- Cu2Ni7La3(100) slab in C2/m, slab thickness = 12.3 Å: GGA-PBEsol work function φ 3.5 eV
- AlAg2Co3(100) slab in C2/m, slab thickness = 16.2 Å: SOGGA (remark: doubtful: the cells may differ in a second way, such as a distortion that only some of them made, so their differences needn't come from the stated change) work function φ 4.2 eV
- Sc2PTe2 in R-3m, 2D form, 3-layer stack: r2SCAN+D3(BJ) work function φ 5.7 eV
- Ir3Rh in I4/mmm, (100) surface, 7.6 Å film: HSE06 hybrid DFT work function φ 5.6 eV